Simulation summary

We ran PBEsol on cubic LaCoO$_3$ (external pressure of 2.5 GPa) (remark: doubtful) and found that its highest spin moment of any atom is 1.365 μB.

We ran MEAM (force field) on CoNiAl2 in P4/mmm (at 16 GPa) (remark: doubtful: it relaxed to a cell whose proportions differ from the given one's by over 8%) and found that its mean atomic volume is 10.9 Å^3/atom.

We ran PBE on Hf$_4$CrN$_5$ in I4/m, tetragonal and found that its density of states within about 0.2 eV of the Fermi energy is 0.376 states/eV per atom, its spin polarization ratio near the Fermi energy is 20.39 % and its highest spin moment of any atom is 2.952 μB.

When BaLaCr$_2$O$_6$ in Pmn2$_1$, orthorhombic is calculated with PBE+U, the highest spin moment of any atom is 2.590 μB.

When AlNbTe2 in P-3m1 is calculated with MACE-MPA-0 (machine-learned potential), the shear modulus (VRH average) is 25.22 GPa, the E$_{VRH}$ is 59.57 GPa, the elastic constant C$_{11}$ is 94.48 GPa, the elastic constant C$_{12}$ is 16.45 GPa, the elastic constant C$_{13}$ is 18.85 GPa and the elastic constant C$_{33}$ is 27.90 GPa.

When ordered W$_{0.5}$Mo$_{0.5}$O$_2$ in P-6m2, hexagonal (-1% (0001) biaxial strain) is calculated with PBE+D3(BJ), the directionally averaged hole effective mass (harmonic mean) is 0.498 m₀ and the direction-averaged in-plane stress σ$_{ip}$ (positive for tension) is -7.006 GPa.

When a two-dimensional structure of TaIrTe$_4$ (ε$_{biax}$ = -0.5% in plane) is calculated with r2SCAN, the E$_{vac}$ − E$_F$ is 4.50 eV.

When L10 NiFe in P4/mmm, tetragonal is calculated with EAM (force field), the shear modulus (VRH average) is 52.87 GPa, the E$_{VRH}$ is 140.7 GPa, the elastic constant C$_{11}$ is 258.3 GPa, the elastic constant C$_{12}$ is 34.23 GPa, the elastic constant C$_{13}$ is 123.0 GPa and the elastic constant C$_{33}$ is 171.3 GPa.